{"compound": "ScZr2Al", "space_group": "P4/mmm", "method": "BEEF-vdW", "volume [Å^3/atom]": 21.5}
{"compound": "Zn3Mg2S3Se2", "space_group": "Cm", "method": "HSE06 hybrid DFT", "Zn–neighbour distance averaged over the 4 closest atoms [Å]": 2.398, "Mg–neighbour distance averaged over the 4 closest atoms [Å]": 2.506}